First-principles data

TlInSe$_{2}$ (space group P6$_{3}$/mmc), temperature: 600, carriers: electrons, doping: 19
functional: AMSET in r2SCAN with spin-orbit coupling
μ$_{e}$ (AMSET, 600 K): 31 cm²/(V s)
S (AMSET, n$_{e}$ = 10¹⁹ cm⁻³, T = 600 K): -385 μV K⁻¹